We ran r²SCAN on hydrogen in an interstitial position (H_i) in tetragonal Ti2CN (I41/amd) (most favorable position, H 1-fold coordinated by C) and found that its minimum H-C distance is 1.13 Å and its distance between the H atom and the closest C site of the perfect lattice is 1.09 Å.
When diffusion of interstitial hydrogen in cubic HfC (Fm-3m) (at the top of the highest barrier on the 3D diffusion pathway, 4 C and 4 Hf neighboring H) is calculated with r²SCAN, the minimum H-C distance is 1.84 Å, the minimum H-Hf distance is 2.00 Å, the distance between the H atom and the closest C site of the perfect lattice is 1.82 Å and the H hop length is 0.92 Å.